Calculated properties

The (101) surface of Ag5Cu4 in I4/mmm (11.3 Å film) was studied in BEEF-vdW, where its calculated VBM–CBM gap equals 0.0 eV.

Within SevenNet-0 (machine-learned potential), Pt₄Cu₃Sn in No. 139 (remark: without LO-TO splitting) is found to have an ω_max(Γ) of 176 cm⁻¹.

GeSbF₅ in No. 1 was studied in r2SCAN+rVV10, where its lattice constant b equals 6.322 Å, its cell parameter along the c axis equals 7.102 Å, its volumetric mass density equals 4.554 g/cm^3, its avg. NN distance rNN equals 1.930 Å and its mean interatomic distance between antimony and its 5 nearest neighbouring atoms equals 2.151 Å.

Within r2SCAN, MnFeNi₂ in No. 160 is found to have a magnetic moment per atom of 1.9 μ_B/atom.

Within PET-OMat-S (machine-learned potential), Na₂SnI₂Cl₂ in No. 65 is found to have a maximum zone-centre vibrational frequency of the computational cell of 162.6 cm⁻¹ and a formation energy referenced to the Cmmm phases of Na₂SnI₄ and Na₂SnCl₄ of 8.055 meV atom⁻¹.

A neutral vacancy on the calcium sublattice in calcium carbonate in No. 2 (simulation box of 30 atoms) was studied in HLE17 (remark: doubtful: the moment doesn't fit the electron count, so bands are partly filled on this k-mesh), where its net spin magnetic moment per cell equals 1.611 μ_B and its highest spin moment of any atom equals 0.345 μ_B.

Within LDA, the (110) facet of Y₄HfN₅ in No. 87 (10.7 Å thick layer) is found to have a work function of 1.3 eV.

Within r2SCAN, Hf₇TiTa₄Fe₄ in No. 12 is found to have a DOS within ~0.4 eV of EF of 0.941 states/eV per atom, a near-EF spin polarization of -3.90 %, a highest spin moment of any atom of 1.491 μ_B and a formation energy referenced to the I4/mmm phases of Ti₂TaFe and Hf₂TaFe of 9.236 meV atom⁻¹.

Within PBEsol+DMFT, MnCo₅Ga₆ in No. 71 is found to have a largest long-lived d-shell local moment in the paramagnetic state of 2.511 μ_B and a maximum short-time (τ = 0) d-shell moment of 2.918 μ_B.

Within r2SCAN-L, a sheet of BiTeSe4 in P-1 (1 layer) is found to have a calculated VBM–CBM gap of 0.0 eV.

Within GW (G₀W₀@PBEsol), the (010) surface of MgBe2S3 in Cc (10.9 Å film) is found to have a calculated direct band gap of 5.049 eV.

Within LDA, the (100) facet of Sn₂SiGe₃ in No. 119 (film thickness: 8.4 Å, termination: H) (remark: doubtful: it includes the strain energy of another functional's geometry) is found to have a γ (relative to bulk and molecular H₂) of 0.298 J/m².

The (110) facet of WIr₅Al₄ in No. 123 (6.2 Å thick layer) was studied in r2SCAN, where its avg. NN distance rNN equals 2.555 Å, its vertical distance between the film's topmost and bottommost nuclei equals 4.477 Å and its shortest interatomic distance d_min equals 2.504 Å.

Within r2SCAN+D3(BJ), a neutral tin antisite on the tellurium site (site 2 of 2) in Sn₄S₃Se₃Te₂ in No. 6 (simulation box of 24 atoms) is found to have a DOS within ~0.4 eV of EF of 0.221 states/eV per atom.

Within HSE06, neutral interstitial barium in Ba₂SrB₂O₆ in No. 12 (33 atoms per supercell, pure elements as reference) (remark: doubtful: it includes the strain energy of another functional's geometry) is found to have a formation enthalpy of 5.4 eV.

Within r2SCAN+D3(BJ), an iodine-for-selenium substitution (next to 3 Zr) in ZrPtSe₂Te₂ in No. 156 (1 of 8 replaced) is found to have a substitution energy of 0.5 eV.